Calculated properties

crystal & symmetry & system & theory & remark & site energy referenced to the most favourable position at the step [eV] \\
\hline
Cu & Fm-3m & atomic chlorine adsorbed on the (100) surface, unreconstructed vicinal (9 -1 1) surface, steps along [011], terrace width 11.4 Å, one Cl per 7.6 Å of step length, Cl at a step site, bound to 1 step-edge Cu & DFT (PBEsol) & not checked against measurements; on a coarse k-mesh; may be a saddle & 0.53 \\
Ag & Fm-3m & atomic chlorine adsorbed on the (111) surface, Cl adsorbed at the close-packed B step (triangular microfacet) of unreconstructed stepped (332) with 13.2 Å wide terraces, coordinated to 1 edge Ag, one adsorbate every 8.6 Å along the step & DFT (PBEsol) & not checked against measurements; on a coarse k-mesh; may be a saddle & 0.46 \\